monoclinic hafnium oxide [P2₁/c, monoclinic], substitutional technetium on the hafnium site, total spin moment of 0 μB in the +3 charge state and 1 μB in the +2 charge state
functional: HSE06
remark: the host also self-traps holes; such barriers missed their lab check, and real ones can be far lower
classical hole trapping barrier from configuration-coordinate potential energy curves, defect charge +2 before capture: 0.05 eV
Eb (Marcus), hole capture, q = +2: 0.06 eV